{"compound": "HfO₁₀Zr₄", "space_group": "No. 87", "method": "MACE-MPA-0 (machine-learned potential)", "remark": "without LO-TO splitting", "top optical phonon [cm-1]": 628}
{"compound": "ZB InP (110)", "system": "d_slab = 8.3 Å", "method": "PBE", "ionization energy [eV]": 5.24, "measured": "ionisation energy 5.69 eV (zincblende, (110) face, 300 K, photoemission)"}
{"compound": "β-Ga₂O₃", "space_group": "No. 12", "method": "HSE06@PBE", "theoretical smallest direct gap [eV]": 3.686, "measured": "smallest direct gap 4.9 eV (β, ARPES)"}
{"compound": "C₃GeSi₄", "space_group": "No. 115", "method": "PBEsol", "lattice constant a [Å]": 3.206, "lattice constant c [Å]": 9.612}